First-principles data

Task: estimate the GGA-PBEsol result for spinel zinc indate in Fd-3m.
Answer: Poisson's ratio (Hill average) 0.323, longitudinal speed of sound in a polycrystal 5.858 km/s, transverse speed of sound in a polycrystal 2.996 km/s and elastic Debye temperature 428.5 K

Q: What does WC give for tetragonal ordered Ba0.5Ca0.5TiO3 in P4/mmm (remark: doubtful: it includes the strain energy of another functional's geometry)?
A: The formation energy is -3.3 eV/atom.

Q: What does LDA give for an ultrathin sheet of indium(II) selenide (InSe) (under an in-plane biaxial strain of +3%)?
A: The mean distance to the nearest neighbour is 2.648 Å, the height between the outermost atoms is 3.213 Å, the shortest distance from Se to its first shell of neighbours is 2.648 Å and the longest distance from Se to its first shell of neighbours is 2.673 Å.

Q: What does r²SCAN give for CdS in R3m (started as R3m (form 1))?
A: The calculated smallest direct gap is 1.516 eV.
When CdS (wurtzite, P63mc) is measured, the band gap is 2.41 eV (300 K).

Q: What does GGA-PBEsol give for cubic aluminum monophosphide (AlP) in F-43m (in the unit cell of AlAs)?
A: The mean electronic relative permittivity is 8.648, the long-wavelength refractive index (mean over directions) is 2.941 and the birefringence (extraordinary less ordinary index) is 0.000.
Experiment gives unstrained AlP (F-43m) an electronic permittivity of 7.5 (300 K). Experiment gives unstrained AlP (zincblende, F-43m) a refractive index of 3 (at 500 nm).

Q: What does rev-vdW-DF2 give for rhombohedral ordered Sn0.5Ge0.5Se0.5Te0.5 in R3m?
A: The calculated band gap is 0.4 eV.

Q: What does GGA-PBEsol give for PtCu2Al3 in Fmm2?
A: The density of states within about 0.2 eV of the Fermi level is 0.348 states/eV per atom.

Task: estimate the LDA result for HfMoO4 in P21/c.
Answer: density of states within about 0.4 eV of the Fermi level 0.403 states/eV per atom, spin polarisation near the Fermi level 38.90 % and largest spin moment on one atom 1.406 μB

Task: estimate the GFN1-xTB (tight binding) result for monoclinic ordered In0.1Ga0.1Al0.8P in Cm.
Answer: elastic Debye temperature 427.8 K

Task: estimate the PET-OMAD-S (machine-learned potential) result for tetragonal Pb3SnSeTe3 in P4/mmm (remark: without LO-TO splitting).
Answer: highest zone-center phonon 116 cm-1

Task: estimate the MEAM (force field) result for CrFeNi2 in Pmmm (-1.6% biaxial strain in the (001) plane).
Answer: volume 11 Å³/atom

Task: estimate the MACE-MPA-0 (machine-learned potential) result for tetragonal Pb3SnTi2O9 in P4/mmm.
Answer: volume 13 Å³/atom

Q: What does GW (G0W0 from PBE) give for rhombohedral Sc2Ni2SnTe in R3m (pressurized to 9 GPa)?
A: The calculated band gap is 0.5 eV.

Q: What does rev-vdW-DF2 give for rhombohedral SrMgI4 in R-3m?
A: The lowest optical phonon at the zone centre (negative if imaginary) is -133.6 cm⁻¹.

Task: estimate the PET-OMat-S (machine-learned potential) result for hexagonal MgCu2ZrO4 in P-6m2.
Answer: lowest optical phonon at the zone centre (negative if imaginary) 13.10 cm⁻¹

Q: What does LDA+SOC give for Ge4SSe2Te in Pm (-1% biaxial strain in the (001) plane)?
A: The electron effective mass is 0.22 m_e.